HSEsol run on EuSrO2 (space group No. 10) finished: magnetic moment = 1.75 μB per atom
PBEsol run on SrFe2ZrO6 (space group P4/mmm), at 4 GPa finished: magnetic moment = 0.39 μB per atom
PBE run on Fe2BSb (space group P21) finished: magnetic moment = 0.91 μB per atom
PBE run on Ni3Fe4 (space group C2/m) finished: magnetic moment = 1.67 μB per atom
BLYP run on YBiCr2O6 (space group R3), +3.6% biaxial strain in the (0001) plane finished: magnetic moment = 0.60 μB per atom
r²SCAN run on RbCoZrF7 (space group No. 63) finished: magnetic moment = 0.30 μB per atom
PBE run on Mo2HfTiO8 (space group No. 71) finished: magnetic moment = 0.33 μB per atom
LDA (VWN) run on MnCoNi6 (space group No. 166) finished: magnetic moment = 0.92 μB per atom
WC run on LiVF3 (space group No. 148), +1% biaxial strain parallel to (0001), zero out-of-plane strain finished: magnetic moment = 0.00 μB per atom
PBE run on Fe2Si (space group No. 194) finished: magnetic moment = 1.14 μB per atom
r²SCAN run on MoReTe4 (space group No. 187) finished: magnetic moment = 0.16 μB per atom
r²SCAN run on CoNi2Al3 (space group No. 123), +2% biaxial strain parallel to (001), zero out-of-plane strain finished: magnetic moment = 0.11 μB per atom
PBE run on TiCr2Sn6 (space group No. 21) (remark: doubtful) finished: magnetic moment = 0.54 μB per atom
PBE run on CaMnSnO4 (space group No. 74) finished: magnetic moment = 0.71 μB per atom
r²SCAN run on AuTlMn3O8 (space group No. 8) finished: magnetic moment = 0.68 μB per atom
r²SCAN run on CoPdNi (space group No. 156), -3% (11-20) biaxial strain finished: magnetic moment = 0.99 μB per atom
revPBE run on Sr2RuHfO6 (space group No. 123) finished: magnetic moment = 0.00 μB per atom
r²SCAN run on Mn5SbCo2O12 (space group No. 12) finished: magnetic moment = 1.20 μB per atom
LDA run on Bi2FeAlO6 (space group No. 146), -0.75% (0001) biaxial strain finished: magnetic moment = 0.50 μB per atom
r²SCAN run on MgMn6Sn6 (space group No. 191), collinear AFM, moments changing sign from one (10-11) plane to the next finished: magnetic moment = 0.00 μB per atom
rSCAN run on BaCuF4 (space group No. 36), +3% (001) biaxial strain finished: magnetic moment = 0.17 μB per atom
rSCAN run on CrMn2GaN (space group No. 123) (remark: doubtful) finished: magnetic moment = 0.65 μB per atom
LDA run on NbW2ReSe8 (space group No. 156) finished: magnetic moment = 0.02 μB per atom
HSEsol run on MnGa2O4 (space group No. 227) finished: magnetic moment = 0.00 μB per atom